Calculations on an ordered monolayer of the thiol C4H10S (R-SH → RS* + ½ H2, R = butyl) on bare Ru(0001) with r2SCAN+rVV10 on rev-vdW-DF2 geometries (remark: not checked against measurements; a small difference, which magnifies errors) yield a ΔE_rxn per additional molecule for a coverage change from 3.97 to 4.54 nm⁻² (exothermic if negative) of -2.7 eV and a ΔE_rxn per additional molecule for a coverage change from 4.54 to 5.29 nm⁻² (exothermic if negative) of -2.4 eV.

Calculations on an ordered monolayer of the carboxylic acid C13H23F3O2 (R-COOH → RCOO* + H*, R = 12,12,12-trifluorododecyl, H* on a surface anion) on bare α-Al2O3(0001) with rev-vdW-DF2 (remark: not checked against measurements; a small difference, which magnifies errors; at one density or more, includes a rearrangement of the surface; at one density or more, a surface atom has sunk, which raises the work function, and another form may be as low) yield a ΔE_rxn per additional molecule for a coverage change from 3.41 to 3.83 nm⁻² (exothermic if negative) of -3.7 eV.

With optB88-vdW on rev-vdW-DF2 geometries, we obtain for an ordered monolayer of the thiol C12H26S (R-SH → RS* + H*, R = dodecyl, H* on a surface anion) on HfO2(001) (monoclinic, clean surface) (remark: not checked against measurements; a small difference, which magnifies errors; at one density or more, includes a rearrangement of the surface) a ΔE_rxn per additional molecule for a coverage change from 2.53 to 3.79 nm⁻² (exothermic if negative) of -3.0 eV.

Calculations on an ordered monolayer of the phosphonic acid C18H39O3P (R-PO(OH)2 → RPO3H* + ½ H2, R = octadecyl) on bare Cu(111) with BEEF-vdW on rev-vdW-DF2 geometries (remark: not checked against measurements; a small difference, which magnifies errors) yield a ΔE_rxn per additional molecule for a coverage change from 3.64 to 4.55 nm⁻² (exothermic if negative) of -1.5 eV and a ΔE_rxn per additional molecule for a coverage change from 4.55 to 5.21 nm⁻² (exothermic if negative) of -1.1 eV.

With r2SCAN+rVV10, we obtain for an inhibitor layer of aniline (bound by aniline + OH* → C6H6N* + H2O) on a-InGaZnO4 (6.9 OH/nm²) (1.16 nm² of surface per supercell) (remark: this method missed its lab check on layers' densities and losses; one patch of a glass that a learned potential made; sensitive to the site; the slab has a lower form) a reaction energy per added molecule from 0 to 0.9 per nm² of -0.31 eV, a reaction energy per added molecule from 0.9 to 1.7 per nm² of -0.12 eV, a reaction energy per added molecule from 1.7 to 2.6 per nm² of -0.08 eV, a reaction energy per added molecule from 2.6 to 3.4 per nm² of 0.03 eV, a reaction energy per added molecule from 3.4 to 4.3 per nm² of 0.30 eV and a reaction energy per added molecule from 4.3 to 5.2 per nm² of 0.75 eV.

With optB88-vdW//r2SCAN+rVV10, we obtain for an inhibitor layer of isopropanol (bound by iPrOH → C3H7O* + H*, opening a bond of the surface) on amorphous Si3N4 with 4.3 NH2 and 4.3 NH per nm² (1.16 nm² cell) (remark: r2SCAN+rVV10 missed its lab check on layers' densities and losses; one patch of a glass that a learned potential made; sensitive to the site; the slab has a lower form; this layer may not form) a reaction energy per added molecule from 0 to 0.9 per nm² of -1.87 eV.

Calculations on an inhibitor layer of methoxytrimethylsilane (bound by SiMe3(OMe) → SiC4H11O* + ½ H2) on bare tungsten(110) (1.48 nm² of surface per supercell) with RPBE//r2SCAN+rVV10 (remark: r2SCAN+rVV10 missed its lab check on layers' densities and losses) yield a reaction energy per added molecule from 0 to 0.7 per nm² of 0.36 eV and a reaction energy per added molecule from 0.7 to 1.3 per nm² of 0.46 eV.

With rev-vdW-DF2//r2SCAN+rVV10, we obtain for an inhibitor layer of butyltrihydroxysilane (bound by Si(nBu)(OH)3 → SiC4H11O3* + ½ H2) on bare molybdenum(110) (1.54 nm² of surface per supercell) (remark: r2SCAN+rVV10 missed its lab check on layers' densities and losses; its electronic state is in doubt) a reaction energy per added molecule from 3.9 to 4.6 per nm² of -2.39 eV, a reaction energy per added molecule from 4.6 to 5.2 per nm² of -1.13 eV and a reaction energy per added molecule from 5.2 to 5.9 per nm² of -0.27 eV.